Crystal & System & Functional & Remark & Binding energy (positive if bound) relative to interstitial H 4.9 Å into the GaN (Fermi level at the CBM of GaN) [eV] \\
\hline
Si on Ga's site with added H near the interface of Si3N4 on the polar faces of GaN & 3.3 Å into the GaN from interface 1, the Ga face, (0001), of GaN against Si3N4 & HSE06 & one site in one model; not checked against measurements & 0.75 \\